RPBE run on Ta migration along the hcp Ru (11-23)[1-100] symmetric tilt GB (remark: the same calculation in r2SCAN missed its lab check) finished: migration energy of the Ta–vacancy pair on Ru sites along [1-100] = 1.63 eV, migration energy of the Ta–vacancy pair on Ru sites along [11-2-2] = 1.63 eV